When a Fe_Cd center in zinc-blende CdTe (in the growth that favours it most, with chemical potentials relative to the elements of 0 eV for Fe and -0.83 eV for Cd) is calculated with r2SCAN+rVV10 with HSE06 band edges (remark: not checked against measurements), the formation energy with Fermi level at valence band top (charge +1) is 0.04 eV, the formation energy with Fermi level at valence band top (charge 0) is 0.48 eV, the formation energy with Fermi level at valence band top (charge -1) is 2.11 eV and the formation energy with Fermi level in mid gap is 0.48 eV.